With HSE06 with spin–orbit coupling, we obtain for hole transport in tetragonal ordered Mg0.5Cd0.5GeAs2 (I-4) a Seebeck coefficient at room temperature and a carrier concentration of 1e+18 cm⁻³ of 373 μV K⁻¹, a Seebeck coefficient at room temperature and a carrier concentration of 1e+19 cm⁻³ of 207 μV K⁻¹, a Seebeck coefficient at room temperature and a carrier concentration of 1e+20 cm⁻³ of 107 μV K⁻¹ and a Seebeck coefficient at room temperature and a carrier concentration of 1e+21 cm⁻³ of 41 μV K⁻¹. Calculations on hole transport in alpha-titanium nitride iodide with r²SCAN with spin–orbit coupling (remark: The undoped crystal's own electrons and holes change the coefficient by 10 μV/K or more up to 10¹⁹ per cm³ at 300 K, up to 10²⁰ at 600 K and up to 10²⁰ at 900 K, and the second set's often at heavier doping and lower temperature too. Those values, of which some even have their sign reversed, hang on the gap, and on giving electrons and holes the same relaxation time. r2SCAN usually makes a gap too narrow. HSE06 gives these bands a gap of 0.47 eV) yield a Seebeck coefficient at room temperature and a carrier concentration of 1e+18 cm⁻³ of -17 μV K⁻¹, a Seebeck coefficient at room temperature and a carrier concentration of 1e+19 cm⁻³ of 80 μV K⁻¹, a Seebeck coefficient at room temperature and a carrier concentration of 1e+20 cm⁻³ of 70 μV K⁻¹ and a Seebeck coefficient at room temperature and a carrier concentration of 1e+21 cm⁻³ of 68 μV K⁻¹.